Within HSE06 hybrid DFT, F on C's site in 4H-SiC in P63mc (4H polytype, charge +2, spin 1/2, on the quasi-cubic site of C, about Cs symmetry, nucleus: Si with 4 C at 1.88 to 1.89 Å, 3.14 Å from the atom with the most spin) (remark: this charge is never the stable one; the isotropic part lacks core polarization) is found to have a ²⁹Si A-tensor principal component of least magnitude of -107 MHz, a median-magnitude eigenvalue of A(²⁹Si) of -107 MHz and a largest-magnitude principal value of the ²⁹Si hyperfine tensor of -110 MHz.
Within HSE06 hybrid DFT, the (Mn_i–B_Si) defect complex in diamond cubic Si in Fd-3m (charge 0, spin 2, about Cs symmetry, nucleus: Si with 4 Si at 2.35 to 2.47 Å and 1 Mn at 2.41 Å, 2.41 Å from the atom with the most spin) (remark: the isotropic part lacks core polarization) is found to have a ²⁹Si A-tensor principal component of least magnitude of 10.1 MHz, a median-magnitude eigenvalue of A(²⁹Si) of 12.2 MHz and a largest-magnitude principal value of the ²⁹Si hyperfine tensor of 15.9 MHz.
Sb on N's site in beta-Si3N4 in P63/m (charge -1, spin 1/2, on the N site with 3 Si at a mean 1.74 Å, about Cs symmetry, nucleus: Si with 4 N at 1.68 to 1.75 Å, 3.1 Å from the atom with the most spin, mean of 2 alike) was studied in HSE06 hybrid DFT (remark: this charge is never the stable one; the isotropic part lacks core polarization), where its ²⁹Si A-tensor principal component of least magnitude equals -97.4 MHz, its median-magnitude eigenvalue of A(²⁹Si) equals -98.1 MHz and its largest-magnitude principal value of the ²⁹Si hyperfine tensor equals -115 MHz.
N_i in quartz (SiO2) in P3221 (charge 0, spin 1/2, about C1 symmetry, nucleus: Si with 4 O at 1.61 to 1.62 Å, 2.74 Å from the atom with the most spin) was studied in HSE06 hybrid DFT (remark: the isotropic part lacks core polarization), where its ²⁹Si A-tensor principal component of least magnitude equals -0.36 MHz, its median-magnitude eigenvalue of A(²⁹Si) equals 1.24 MHz and its largest-magnitude principal value of the ²⁹Si hyperfine tensor equals 1.27 MHz.
Within HSE06 hybrid DFT, C on N's site next to a vacancy of N in Si2N2O in Cmc21 (charge -1, spin 1/2, about C1 symmetry, nucleus: Si with 1 O at 1.66 Å, 1 N at 1.75 Å and 1 C at 1.76 Å, 2.99 Å from the atom with the most spin) (remark: the isotropic part lacks core polarization) is found to have a ²⁹Si A-tensor principal component of least magnitude of -240 MHz, a median-magnitude eigenvalue of A(²⁹Si) of -244 MHz and a largest-magnitude principal value of the ²⁹Si hyperfine tensor of -293 MHz.